Formula; System; Functional; Remark; Initial-state oxygen 1s core-electron binding energy minus its mean value in the film without defects [eV]; Initial-state oxygen 1s core-electron binding energy minus that of the same atom without the defect [eV]
a-InGaZnO4; "O atom (bonded to 2 In and 1 Ga; 2.93 Å from the defect) at an O vacancy (charge 0; the missing O was bonded to 1 In and 3 Ga; nearest metals Ga at 1.8 Å, Ga at 2.3 Å, Ga at 2.3 Å, In at 2.4 Å and Ga at 3.6 Å)"; DFT-r2SCAN; "not checked against measurements; a learned potential made the glass; it may ionize in a larger cell; with the core hole its sign may differ"; -0.24; -0.09